Simulation summary

When Rh(C2H4)2(acac) adsorbed on Rh(211) precovered with 1.7 acac per nm² (1.78 nm² cell, acac: acetylacetonate) is calculated with rev-vdW-DF2, the shortest Rh(adsorbate)–Rh(surface) bond length is 3.12 Å, the closest C(ads)–Rh(surf) contact is 2.15 Å, the closest O(ads)–Rh(surf) contact is 2.15 Å, the longest Rh-C bond length in the adsorbate is 2.13 Å, the longest C-C bond length in the adsorbate is 1.51 Å and the longest Rh-O bond length in the adsorbate is 2.09 Å.